First-principles data

Q: What does HSE06+D3 give for NiTe3O8 in Ia-3?
A: The formation energy per atom is -0.84 eV atom⁻¹.

Q: What does hybrid DFT (HSE06) give for rhombohedral AlSi3C3N in R3m, #160?
A: The theoretical lowest direct bandgap is 4.14 eV.

Task: estimate the DFT (r2SCAN) result for monoclinic BaY3Si2 in C2/m, #12 (remark: the magnetic order is undecided).
Answer: magnetic moment per atom 0.10 μB per atom

Q: What does r²SCAN+U+rVV10 give for monoclinic Hg2MnF6 in C2/c, #15?
A: The mean atomic volume is 14.0 Å³ per atom.

Q: What does r²SCAN+rVV10 give for Y2MoO7 in P21/c?
A: The theoretical density is 4.73 g/cm3, the decomposition energy ΔE_d (compound minus competing phases) is 88 meV/atom and the E_coh is 6.32 eV atom⁻¹.

Q: What does DFT (r2SCAN) give for monoclinic InZr2TiN5 in Cm, #8?
A: The theoretical density is 5.03 g/cm3, the decomposition energy ΔE_d (compound minus competing phases) is 95 meV/atom, the E_coh is 6.02 eV atom⁻¹ and the Fermi-level density of states is 0.20 per eV per atom.

Task: estimate the DFT (r2SCAN) result for orthorhombic LaWO3 (1 0 0) in Pnma, #62.
Answer: E_surf 1.28 J/m^2

Q: What does PET-OMat, harmonic, on a structure that the potential relaxed and DFT didn't give for Cu2MnTiO6 in P2/m?
A: The lowest Γ-point optical phonon frequency from a machine-learned potential (negative if imaginary) is -17 1/cm, the maximum phonon frequency at Γ from a machine-learned interatomic potential (no NAC) is 770 1/cm, the lowest phonon frequency at cell-doubling wavevectors from a machine-learning potential (negative if imaginary) is -18 1/cm, the most negative phonon frequency (MLIP, 0 if no imaginary modes) is -18 1/cm and the MLIP maximum phonon frequency is 773 1/cm.

Q: What does hybrid DFT (HSE06) give for tetragonal SrLa2Al2SiO9 in I4/mmm, #139?
A: The theoretical lowest direct bandgap is 5.38 eV, the theoretical density is 6.24 g/cm3 and the decomposition energy ΔE_d (compound minus competing phases) is 83 meV/atom.

Task: estimate the r²SCAN+rVV10 result for orthorhombic MnFeTe2 (0 1 1) in Pmma, #51.
Answer: ionisation energy 4.86 eV

Task: estimate the DFT (r2SCAN) result for triclinic BaBiCuF7 in P1, #1.
Answer: maximum local magnetic moment 0.75 μ_B, magnetization 0.00 T and lowest energy among non-FM spin configurations, referenced to FM -14 meV per magnetic atom

Task: estimate the DFT (r2SCAN) result for TaMo2C2 in C2/m (no spin).
Answer: theoretical density 11.02 g/cm3, E_coh 7.22 eV atom⁻¹ and Fermi-level density of states 0.392 per eV per atom

Q: What does DFT-PBEsol give for hexagonal Ti2Mn3Al (10-13) in P6_3/mmc, #194 (NM calculation)?
A: The E_surf is 2.79 J/m^2.

Q: What does DFT (r2SCAN) give for tetragonal Cr7N in I4/mmm, #139?
A: The mean atomic volume is 12.1 Å³ per atom.

Task: estimate the DFT (r2SCAN) result for orthorhombic W2RuSi3 in Pma2, #28.
Answer: formation energy per atom -0.29 eV atom⁻¹

Task: estimate the DFT (r2SCAN) result for triclinic AgSiF6 in P-1, #2 (remark: the magnetic order is undecided).
Answer: magnetic moment per atom 0.12 μB per atom

Task: estimate the DFT (r2SCAN) result for rhombohedral SrGe2Si2O7 in R-3, #148.
Answer: compression modulus 78 GPa

Task: estimate the DFT (r2SCAN) result for trigonal ZnBeWMoN4 in P3m1, #156.
Answer: mean atomic volume 9.7 Å³ per atom

Task: estimate the DFT (r2SCAN) result for trigonal Sc2InN3 in P-3m1, #164.
Answer: mean atomic volume 11.8 Å³ per atom

Task: estimate the r²SCAN+rVV10 result for monoclinic BiRhRuO6 in P2_1/m, #11.
Answer: mean atomic volume 11.7 Å³ per atom

Task: estimate the r²SCAN+rVV10 result for monoclinic CuAuSe in P2_1/m, #11.
Answer: theoretical band-gap energy 0.00 eV

Q: What does DFT (r2SCAN) give for monoclinic Sr9La6Al6Re2Tc2O35 in C2/m, #12?
A: The theoretical density is 6.43 g/cm3, the decomposition energy ΔE_d (compound minus competing phases) is 26 meV/atom and the E_coh is 6.24 eV atom⁻¹.

Task: estimate the r²SCAN+U result for triclinic Fe8Ti3O16 in P-1, #2.
Answer: shear modulus 55 GPa and Young's modulus 144 GPa

Task: estimate the DFT (r2SCAN) result for rhombohedral Al2MoO6 in R3, #146.
Answer: formation energy per atom -2.65 eV atom⁻¹

Task: estimate the r²SCAN+U result for triclinic CaCu3HfTc3O12 in P1, #1.
Answer: formation energy per atom -1.88 eV atom⁻¹

Task: estimate the r²SCAN+U result for hexagonal PaMo3O10 in P6mm, #183.
Answer: net magnetisation per magnetic atom with non-collinear spins allowed 1.00 μ_B

Q: What does DFT (r2SCAN) give for tetragonal Mn11Pb2As6 in P4mm, #99?
A: The formation energy per atom is -0.28 eV atom⁻¹.

Task: estimate the DFT (r2SCAN) result for the (110) surface of Cs4AuInSn3 in P1.
Answer: E_surf 0.10 J/m^2

Task: estimate the hybrid DFT (HSE06) result for monoclinic KTcPO5 in C2, #5.
Answer: mean atomic volume 13.2 Å³ per atom

Task: estimate the DFT (r2SCAN) result for the (101) surface of HfSnSe3 in Pnma.
Answer: E_surf 0.11 J/m^2

Q: What does DFT (r2SCAN) give for tetragonal MnIrAl2 in P4/mmm, #123?
A: The formation energy per atom is -0.65 eV atom⁻¹.

Q: What does DFT (r2SCAN) give for triclinic Hf4PtSi5 in P-1, #2?
A: The theoretical density is 10.63 g/cm3, the decomposition energy ΔE_d (compound minus competing phases) is 69 meV/atom, the E_coh is 6.24 eV atom⁻¹ and the Fermi-level density of states is 0.33 per eV per atom.